Zn4SiTe6 [C222] by an optimally tuned hybrid (PBE-based, with a spin-orbit correction) => calculated excess of the least direct gap over the band gap, by the optimally tuned hybrid 0.09 eV
CaVO3(OH) [P1] by an optimally tuned hybrid (PBE-based) => calculated excess of the least direct gap over the band gap, by the optimally tuned hybrid 0.09 eV, tuned share of exact exchange at short range 23.0 %, spread of the Wannier function that it's tuned on 1.22 Å²